DFT results

Calculations on MgMn2P2O8 (No. 1) with HSE06 hybrid DFT yield a calculated band gap of 4.94 eV.

Calculations on Li2UBr6 (C2/m) with HSE06 hybrid DFT yield a calculated band gap of 2.95 eV.

Calculations on α′-CaB2H8 with HSE06 hybrid DFT yield a calculated band gap of 6.63 eV.

Calculations on Sr2I3Br (C2/m) with HSE06 hybrid DFT yield a calculated band gap of 4.84 eV.

With r2SCAN meta-GGA, we obtain for Mg2K2O3 (No. 14) a calculated band gap of 3.72 eV.

Calculations on Cu2SrRaO4 (No. 123) with HSE06 hybrid DFT yield a calculated band gap of 1.83 eV.

Calculations on K2TlBr3 (Immm) with HSE06 hybrid DFT yield a calculated band gap of 4.44 eV.

Calculations on Mn5Sr6O15 (No. 155) with HSE06 hybrid DFT yield a calculated band gap of 2.61 eV.

With HSE06 hybrid DFT, we obtain for NpPb2Cl8 (No. 12) a calculated band gap of 3.15 eV.

Calculations on PbCsI2F (No. 123) with r2SCAN+rVV10 yield a calculated band gap of 1.89 eV.

Calculations on Ga3Cr4Zr2N3 (No. 15) with HSE06 hybrid DFT yield a calculated band gap of 0.00 eV.

Calculations on NiNa2O3 (No. 70) with HSE06 hybrid DFT yield a calculated band gap of 2.52 eV.

With r2SCAN+rVV10, we obtain for I-phase MoCu2S4 a calculated band gap of 1.21 eV.

With HSE06 hybrid DFT, we obtain for OsRbCsF6 (No. 149) a calculated band gap of 2.30 eV.

With HSE06 hybrid DFT, we obtain for Rb2H2TeSe (No. 6) a calculated band gap of 3.49 eV.

Calculations on Tl2HgReCl8 (P-1) with HSE06 hybrid DFT yield a calculated band gap of 2.78 eV.

Calculations on Cu3Rh4Sb (No. 139) with r2SCAN meta-GGA yield a calculated band gap of 0.00 eV.

Calculations on Zn3Ga12Al (P-1) with r2SCAN meta-GGA yield a calculated band gap of 0.00 eV.

With HSE06 hybrid DFT, we obtain for TeSe3O9 (No. 9) a calculated band gap of 3.66 eV.

Calculations on Ni9YSi3 (No. 12) with r2SCAN meta-GGA yield a calculated band gap of 0.00 eV.

Calculations on Ba4BiScTi4O15 (Cmmm) with HSE06 hybrid DFT yield a calculated band gap of 3.45 eV.

With GW (G0W0 from r2SCAN), we obtain for Ca3GeN3 (R-3) a calculated band gap of 1.53 eV.

Calculations on LiAc6Si2S14 (P3) with HSE06 hybrid DFT yield a calculated band gap of 0.00 eV.

Calculations on C18H10Br2N2O2S (C2/c) with HSE06 hybrid DFT yield a calculated band gap of 3.16 eV.

With r2SCAN meta-GGA, we obtain for Zn4LiP3 (No. 166) a calculated band gap of 0.67 eV.

With r2SCAN meta-GGA, we obtain for Tm2CaS4 (No. 62) (remark: 4f levels left out) a calculated band gap of 1.92 eV.

With HSE06 hybrid DFT, we obtain for PrLaGeCl2 (No. 156) (remark: 4f levels left out) a calculated band gap of 0.59 eV.

With HSE06 hybrid DFT, we obtain for Bi2TlO4Br (No. 123) a calculated band gap of 2.28 eV.

With r2SCAN+U, we obtain for CoCuYBaO5 (No. 129) a calculated band gap of 0.89 eV.

Calculations on Bi2CoTiO6 (R3) with HSE06 hybrid DFT yield a calculated band gap of 3.47 eV.

Calculations on Ba3CuNb2O9 (C2/m) with HSE06 hybrid DFT yield a calculated band gap of 3.51 eV.

With r2SCAN meta-GGA, we obtain for Ir2Sr3O9 (No. 167) a calculated band gap of 1.05 eV.